As3N5 (space group Imm2) (+1.2% biaxial strain in the (100) plane) was studied in PBE0@PBE, where its calculated smallest valence-to-conduction band gap at the same k-point equals 3.627 eV.